ordered Hf0.5Zr0.5VSi2 in Pmm2, pressurized to 2.5 GPa by r2SCAN -> volume 15.4 Å³ per atom